Calculations on Ni on Ga's site in CaGa2O4 in Pna21 (site 4a at 0.15 0.24 0.35) with r2SCAN with HSE06 band edges (remark: further charges may be stable) yield a number of unpaired electrons per defect of charge +1 of 2, a number of unpaired electrons per defect of charge 0 of 3 and a number of unpaired electrons per defect of charge -1 of 2.
Calculations on $\mathrm{V_{Hf}}$ in orthorhombic-I HfO$_{2}$ in #61 with r2SCAN with HSE06 band edges yield a number of unpaired electrons per defect of charge -4 of 0.00.
Calculations on $\mathrm{As_{S}}$ in Zn$_{2}$P$_{2}$S$_{6}$ in #12 (8j, frac. coords. 0.25 0.33 0.25) with r2SCAN+rVV10 with HSE06 band edges (remark: further charges may be stable) yield a number of unpaired electrons per defect of charge +3 of 0.00, a number of unpaired electrons per defect of charge 0 of 1 and a number of unpaired electrons per defect of charge -1 of 0.00.
Calculations on W vacancy in Mg3WN4 in Pmn21 with r2SCAN with HSE06 band edges (remark: further charges may be stable) yield a number of unpaired electrons per defect of charge -4 of 2 and a number of unpaired electrons per defect of charge -5 of 1.
With r2SCAN+rVV10 with HSE06 band edges, we obtain for $\mathrm{V_{S}}$ in WSeS in #164 (Wyckoff position 2d (1/3, 2/3, 0.94)) a number of unpaired electrons per defect of charge 0 of 0.00, a number of unpaired electrons per defect of charge -1 of 1 and a number of unpaired electrons per defect of charge -2 of 0.00.
Calculations on Ni on Zn's site in ZnAlON in Pmc21 with r2SCAN with HSE06 band edges (remark: further charges may be stable) yield a number of unpaired electrons per defect of charge +1 of 3, a number of unpaired electrons per defect of charge 0 of 2 and a number of unpaired electrons per defect of charge -1 of 1.
Calculations on V on Sc's site in BaSc2Si3O10 in P21/m with r2SCAN with HSE06 band edges (remark: further charges may be stable) yield a number of unpaired electrons per defect of charge +2 of 0.00, a number of unpaired electrons per defect of charge +1 of 1, a number of unpaired electrons per defect of charge 0 of 2 and a number of unpaired electrons per defect of charge -1 of 3.
Calculations on Si vacancy in 4H-SiC in P63mc (site 2a at 0 0 0) with r2SCAN with HSE06 band edges yield a number of unpaired electrons per defect of charge +2 of 0.00, a number of unpaired electrons per defect of charge +1 of 1, a number of unpaired electrons per defect of charge 0 of 0.00, a number of unpaired electrons per defect of charge -1 of 3, a number of unpaired electrons per defect of charge -2 of 2 and a number of unpaired electrons per defect of charge -3 of 1.